Crystal  Symmetry  Case  Functional  Remark  Result
hydroxylated cubic bixbyite Y$_{2}$O$_{3}$(111) (3.1 bridging OH/nm²)  -  surface Y atom (bonded to 6 O, and to O of the adsorbate; 1.2 Å below the adsorbate-free surface's top heavy atom) beside reacted MoO2Cl2 (split into ClMoO2 (on O and Y) and Cl (on Y)), θ = 0.52 nm⁻²  r2SCAN on r2SCAN+rVV10 geometries  other products may be lower  ground-state partial charge on Y from Bader analysis 2.22 e; Bader charge on Y in the core-hole state, including the charge of the hole 2.54 e
titanium silicide (TiSi)  Pnma  randomly distributed substitutional Ti on Si sites, defect site fraction 12.0/100 overall, 24% on Si sites, spin-polarized with FM initial guess  DFT-PBEsol  the lattice partly rebuilt itself on relaxing; a cell changed shape, which a film might not allow; relaxed without spin  DOS at E$_{F}$ 0.81 states/(eV atom)
amorphous InGaZnO$_{4}$ bearing 6.9 OH groups per square nanometer  -  surface O atom (bonded to Ga and In; 1.2 Å below the adsorbate-free surface's top heavy atom) beside the adsorbed product of the step O-H* + O-AlMe(OiPr)* → (O)2Al(OiPr)* + CH4 (earlier: AlMe2(OiPr) monomer binds at O-H and loses Me as CH4), θ = 0.86 nm⁻²  r2SCAN on r2SCAN+rVV10 geometries  one small patch, and a learned potential made the glass; the surface is metastable, as it has a lower form; the product may have lower forms  ground-state partial charge on O from Bader analysis -1.23 e; Bader charge on O in the core-hole state, including the charge of the hole -0.75 e
Si  -  N–S complex ($\mathrm{N_{i}}$–$\mathrm{S_{Si}}$), charge 0, spin 1/2, about Cs symmetry, nucleus: Si with 4 Si at 2.36 to 2.37 Å, 3.8 Å from the atom with the most spin, mean of 2 alike  DD-PBE0 on HSE06 geometries  the cell is far too small for this state; the isotropic part lacks core polarization  ²⁹Si Fermi contact term -21.3 MHz; anisotropic ²⁹Si hyperfine constant b (A∥ = a + 2b) -0.92 MHz